With rev-vdW-DF2, we obtain for ordered FrAu₃Se₁.₅S₀.₅ (space group Cm, No. 8) (remark: doubtful: it includes the strain energy of another functional's geometry) a formation energy referenced to the P3̄m1 phases of FrAu₃Se₂ and FrAu₃S₂ of 1.5 meV per atom.